First-principles data

With r²SCAN, we obtain for layered hexagonal (held flat) GaN with Zn on 8.33% of the cation sites and Zr on 8.33% of the cation sites (clamped to the wurtzite phase's (0001) plane at +2% biaxial strain, one quasi-random Ga40Zn4Zr4N48 cell) (remark: not checked against measurements) an energy relative to the wurtzite film of 358.3 meV per formula unit. With HSE06 on r2SCAN+rVV10 geometries, we obtain for layered hexagonal (held flat) Al0.75Sc0.25N with Zr on 6.25% of the cation sites and compensating vacancies on 2.08% of the cation sites (clamped to the wurtzite phase's (0001) plane at -3% biaxial strain, one quasi-random Al32Sc12Zr3N48 cell) (remark: not checked against measurements) an energy relative to the wurtzite film of 383.5 meV per formula unit. Calculations on Y-substituted AlN in the layered hexagonal phase, kept flat, with Y at 8.33% cation-site occupancy (clamped to the wurtzite phase's (0001) plane at +2% biaxial strain, one quasi-random Al44Y4N48 cell) with DFT-LDA (remark: not checked against measurements) yield an energy relative to the wurtzite film of 234.8 meV per formula unit. Calculations on Ca-substituted ZnO in the layered hexagonal phase, kept flat, with Ca at 8.33% cation-site occupancy (clamped to the wurtzite phase's (0001) plane at +2% biaxial strain, one quasi-random Zn44Ca4O48 cell) with r2SCAN+rVV10 (remark: not checked against measurements) yield an energy relative to the wurtzite film of 129.0 meV per formula unit. With r2SCAN+rVV10, we obtain for Al0.75Sc0.25N:Hf with compensating cation vacancies, layered hexagonal with the layers fixed flat, cation-site fractions 6.25% Hf and 2.08% vacant (clamped to the wurtzite phase's (0001) plane at +1% biaxial strain, one quasi-random Al32Sc12Hf3N48 cell) (remark: not checked against measurements) an energy relative to the wurtzite film of 144.8 meV per formula unit. With r²SCAN, we obtain for Y-substituted Al0.67Sc0.33N in the layered hexagonal phase, kept flat, with Y at 16.7% cation-site occupancy (clamped to the wurtzite phase's (0001) plane at +2% biaxial strain, one quasi-random Al24Sc16Y8N48 cell) (remark: not checked against measurements) an energy relative to the wurtzite film of 106.5 meV per formula unit. With HSE06 on r2SCAN+rVV10 geometries, we obtain for Zn/Si co-substituted AlN in the layered hexagonal phase, kept flat, with cation-site fractions of 16.7% and 16.7%, respectively (clamped to the wurtzite phase's (0001) plane at +2% biaxial strain, one quasi-random Al32Zn8Si8N48 cell) (remark: not checked against measurements) an energy relative to the wurtzite film of 384.1 meV per formula unit. Calculations on layered hexagonal (held flat) AlN with Zr on 6.25% of the cation sites and compensating vacancies on 2.08% of the cation sites (clamped to the wurtzite phase's (0001) plane at +3% biaxial strain, one quasi-random Al44Zr3N48 cell) with r2SCAN+rVV10 (remark: not checked against measurements) yield an energy relative to the wurtzite film of 140.9 meV per formula unit. With r²SCAN, we obtain for Mg/Zr co-substituted AlN in the layered hexagonal phase, kept flat, with cation-site fractions of 8.33% and 8.33%, respectively (clamped to the wurtzite phase's (0001) plane at -3% biaxial strain, one quasi-random Al40Mg4Zr4N48 cell) (remark: not checked against measurements) an energy relative to the wurtzite film of 555.2 meV per formula unit. With GGA-PBEsol, we obtain for layered hexagonal (held flat) AlN with Ca on 16.7% of the cation sites and Ti on 16.7% of the cation sites (clamped to the wurtzite phase's (0001) plane at +2% biaxial strain, one quasi-random Al32Ca8Ti8N48 cell) (remark: not checked against measurements) an energy relative to the wurtzite film of 172.5 meV per formula unit. With HSE06 on r2SCAN+rVV10 geometries, we obtain for layered hexagonal (held flat) AlN with Ca on 16.7% of the cation sites and Hf on 16.7% of the cation sites (clamped to the wurtzite phase's (0001) plane at -2% biaxial strain, one quasi-random Al32Ca8Hf8N48 cell) (remark: not checked against measurements) an energy relative to the wurtzite film of 438.1 meV per formula unit. With DFT-LDA, we obtain for Zn/Ti co-substituted AlN in the layered hexagonal phase, kept flat, with cation-site fractions of 8.33% and 8.33%, respectively (clamped to the wurtzite phase's (0001) plane at 0% biaxial strain, one quasi-random Al40Zn4Ti4N48 cell) (remark: not checked against measurements) an energy relative to the wurtzite film of 323.7 meV per formula unit. With r²SCAN, we obtain for Zn/Hf co-substituted GaN in the layered hexagonal phase, kept flat, with cation-site fractions of 8.33% and 8.33%, respectively (clamped to the wurtzite phase's (0001) plane at +2% biaxial strain, one quasi-random Ga40Zn4Hf4N48 cell) (remark: not checked against measurements) an energy relative to the wurtzite film of 361.7 meV per formula unit. With HSE06 on r2SCAN+rVV10 geometries, we obtain for Y-substituted AlN in the layered hexagonal phase, kept flat, with Y at 33.3% cation-site occupancy (clamped to the wurtzite phase's (0001) plane at -1% biaxial strain, one quasi-random Al32Y16N48 cell) (remark: not checked against measurements) an energy relative to the wurtzite film of 378.3 meV per formula unit. With r2SCAN+rVV10, we obtain for Ca/Hf co-substituted GaN in the layered hexagonal phase, kept flat, with cation-site fractions of 8.33% and 8.33%, respectively (clamped to the wurtzite phase's (0001) plane at -2% biaxial strain, one quasi-random Ga40Ca4Hf4N48 cell) (remark: not checked against measurements) an energy relative to the wurtzite film of 544.7 meV per formula unit. Calculations on Be-substituted ZnO in the layered hexagonal phase, kept flat, with Be at 8.33% cation-site occupancy (clamped to the wurtzite phase's (0001) plane at +3% biaxial strain, one quasi-random Zn44Be4O48 cell) with GGA-PBEsol (remark: not checked against measurements) yield an energy relative to the wurtzite film of 133.4 meV per formula unit.